formula & symmetry & theory & result & measured \\
\hline
KScTi$_{2}$O$_{6}$ & #123 & r²SCAN & hole effective mass (harmonic mean over directions) 1.398 m_0 & - \\
Ni & #225 & LDA & density of electronic states g(E) within roughly 0.2 eV on either side of the Fermi level 1.692 states/eV per atom; average Fermi velocity 2.802 10⁵ m/s; electron spin polarization in an energy window around E$_{F}$ -78.57 %; highest spin magnetic moment among all atomic sites 0.629 Bohr magnetons & ordered moment = 0.6 μB (fcc, for Ni, 0 K, neutron diffraction) \\